DFT results

crystal & symmetry & method & computed VBM–CBM gap [eV] \\
\hline
tetragonal Sr2Mg2Sb3As & P4mm, tetragonal & DFT-r2SCAN & 0.00 \\